NaCr4Tc(CO)20(C2HNF2)3(CN)F2 [No. 1]; HSE06; calculated band gap: 2.1 eV